Task: estimate the DFT-r2SCAN result for monoclinic KBa11Ru3OsH24O3F (Pm, No. 6).
Answer: tensile modulus 69 GPa